First-principles data

Calculations on calcium carbodiimide [R-3m] with r2SCANh yield a static k value of 7.3.
With DFT-r2SCAN, we obtain for VMg2BiO6 [Pnma] a static k value of 12.1.
With r2SCAN, with HSE06's ε∞, we obtain for NiMnO3H [Cmc21] a static k value of 9.2.
Calculations on Al2CaSi6O16 [P1] with DFT-r2SCAN yield a static k value of 4.8.
With HSEsol, we obtain for Nb2RbPSe10 [Pc] a static k value of 9.5.
With DFT-HSE06, we obtain for Tb2SnSe4 [P2/m] a static k value of 42.7.
With PBE0, we obtain for Y2CaO4 [Pnma] a static k value of 23.9.
With r2SCAN+U, with HSE06's ε∞, we obtain for Ba2MnO3 [C2/c] a static k value of 18.1.
With r2SCAN+U, with HSE06's ε∞, we obtain for GeV3O9 [Cc] a static k value of 10.7.
Calculations on Sc2MnNiO6 [P21/c] with r2SCAN+U, with HSE06's ε∞ yield a static k value of 20.2.
Calculations on HfBa2O4 [I4/mmm] with r2SCAN0 yield a static k value of 25.9.
Calculations on Al3GaN4 [Pm] with DFT-r2SCAN yield a static k value of 8.6.